Simulation summary

According to PBE0-1/3, SO<sub>2</sub> (space group Aea2) (pressurized to 1 GPa) has a computed bandgap energy of 5.86 eV.

According to BLYP, SrAg<sub>2</sub>Ga (space group R-3m) (uniaxial strain ε = +1.6% along [1-100]) has a density of states within about 0.2 eV of the Fermi energy of 0.515 states/eV per atom and an average v<sub>F</sub> of 6.545 10⁵ m/s.